First-principles data

* NiGe2 (Pnnm): SevenNet-0 (machine-learned potential) formation energy from the elements -0.18 eV/atom
* Gd2CN2O2 (P-3m1, no. 164): GGA-PBEsol total magnetic moment per atom 2.00 μB per atom
* MoSi2-type Au2Al, under biaxial strain of +3% in the (110) plane, other dimensions fixed: GGA-PBEsol DOS within ~0.2 eV of EF 0.240 states/eV per atom, average Fermi velocity 11.60 10⁵ m/s, E_strained − E_unstrained 28.13 meV/atom, average in-plane stress (σxx + σyy)/2 (tensile > 0) 8.355 GPa
* Cd4HgS3Te2 (R3m, no. 160), +4.5% [11-20]/[1-100] shear strain: PET-OMat-S (machine-learned potential) (remark: without LO-TO splitting) highest-frequency Γ mode without LO–TO splitting 270 1/cm
* Y6AlSn (P4/mmm, no. 123): BEEF-vdW mean atomic volume 27.7 A^3/atom
* CaAl2S4 (R-3m): vdW-DF3-opt2 elastic constant C13 19.18 GPa, elastic constant C33 52.95 GPa, elastic constant C44 13.92 GPa, Voigt-Reuss-Hill Poisson ratio ν_VRH 0.285
* RbNaSb2S4 (C2, no. 5): HSE mean atomic volume 29.9 A^3/atom
* TiTaW2 (F-43m, no. 216): GGA-PBEsol (remark: without LO-TO splitting) highest-frequency Γ mode without LO–TO splitting 266 1/cm